Simulation summary

dissociative attachment process e + ZrCl3Br → Cl⁻ + ZrCl2Br in the gas phase by CCSD(T)//ωB97X-D3(BJ) (remark: not checked against measurements) => thermochemical threshold energy at 0 K 1.36 eV